DFT (LDA) run on CoNiSi₄ (R3̄m, no. 166), neutral cobalt on the nickel site, 24-atom cell, from the pure elements finished: defect formation energy = -0.3 eV
DFT (PBEsol) run on NbWTi₂O₈ (Cm, no. 8), neutral oxygen monovacancy (site 8 of 8), 36-atom cell, from the pure elements finished: defect formation energy = 4.8 eV